Simulation summary

When one additional C atom incorporated in an amorphous W2C matrix (single cell, most stable site, neighbours W 2.03, 2.07, 2.09, 2.12, 2.18 Å, no ZPE) is calculated with r2SCAN meta-GGA (remark: not checked against measurements; a learned potential made the glass), the solution energy at the most stable site (per atom, from diamond) is -0.35 eV.
When one additional O atom incorporated in an amorphous Hf41Si11N48 matrix (single cell, most stable site, neighbours Hf 2.13, 2.18, 2.21, 2.34, 2.35 Å, no ZPE) is calculated with r2SCAN meta-GGA (remark: not checked against measurements; a learned potential made the glass), the solution energy at the most stable site (per atom, from triplet O2 gas) is -4.67 eV.
We ran PBEsol on rescaled r2SCAN geometries on an extra He atom in amorphous TaN (in one cell, at the most stable site, with nearby atoms N 2.16, N 2.30, N 2.33, N 2.41, Ta 2.49, Ta 2.65, Ta 2.97, Ta 3.01, Ta 3.06, Ta 3.09 Å away, without zero-point energy) (remark: not checked against measurements; a learned potential made the glass) and found that its solution energy at the most stable site (per atom, from He gas) is 0.87 eV.
When an extra He atom in amorphous Ta2N (in one cell, at the most stable site, with nearby atoms N 2.24, Ta 2.25, N 2.42, N 2.45, N 2.50, Ta 2.81 Å away, without zero-point energy) is calculated with PBEsol on rescaled r2SCAN geometries (remark: not checked against measurements; a cell of the glass isn't fully settled; a learned potential made the glass), the solution energy at the most stable site (per atom, from He gas) is 1.23 eV.
We ran RPBE on rescaled r2SCAN geometries on an extra Ar atom in amorphous TiSi (in one cell, at the most stable site, with nearby atoms Ti 2.63, Ti 3.04, Ti 3.14, Ti 3.18, Ti 3.26 Å away, without zero-point energy) (remark: not checked against measurements; a most stable site has a host atom moved to another place, and a lower one may have been missed; a learned potential made the glass) and found that its solution energy at the most stable site (per atom, from Ar gas) is 4.69 eV.
When one additional C atom incorporated in an amorphous Ti35Al15N50 matrix (in one cell, at the most stable site, with nearby atoms Ti 1.95, Al 1.97, Ti 2.08, Ti 2.22, Ti 2.32, Ti 2.48 Å away, without zero-point energy) is calculated with PBEsol on rescaled r2SCAN geometries (remark: not checked against measurements; the glass itself settled at a site, which makes this unsure; a learned potential made the glass), the solution energy at the most stable site (per atom, from diamond) is -0.63 eV.
When one additional Cl atom incorporated in an amorphous Al60Ti40 matrix (in one cell, at the most stable site, with nearby atoms Ti 2.31, Ti 2.36, Ti 2.40, Ti 2.43, Al 2.57 Å away, without zero-point energy) is calculated with r2SCAN meta-GGA (remark: not checked against measurements; the glass itself settled at a site, which makes this unsure; a most stable site has a host atom moved to another place, and a lower one may have been missed; a learned potential made the glass), the solution energy at the most stable site (per atom, from Cl2 gas) is -0.87 eV.
When one additional Br atom incorporated in an amorphous WSi2 matrix (in one cell, at the most stable site, with nearby atoms W 2.48, W 2.52, Si 2.81, Si 2.81 Å away, without zero-point energy) is calculated with RPBE on rescaled r2SCAN geometries (remark: not checked against measurements; a site's energy may be too low, if the glass itself settled; a most stable site has a host atom moved to another place, and a lower one may have been missed; a learned potential made the glass), the solution energy at the most stable site (per atom, from Br2 gas) is 1.57 eV.
We ran RPBE on rescaled r2SCAN geometries on one additional Br atom incorporated in an amorphous WN matrix (in one cell, at the most stable site, with nearby atoms W 2.55, W 2.58, W 2.58, N 2.63, N 2.71, N 2.81, N 2.81, W 3.02, W 3.21, W 3.22 Å away, without zero-point energy) (remark: not checked against measurements; a site's energy may be too low, if the glass itself settled; a most stable site has a host atom moved to another place, and a lower one may have been missed; a learned potential made the glass) and found that its solution energy at the most stable site (per atom, from Br2 gas) is 1.93 eV.